Computed values

Task: estimate the PBEsol result for neptunium disilicide (NpSi2) [C2/c, No. 15] (ε_[010] = +2.4%, uniaxial).
Answer: maximum first-shell Np–neighbour separation r_max 3.048 Å and average Poisson strain -0.391 %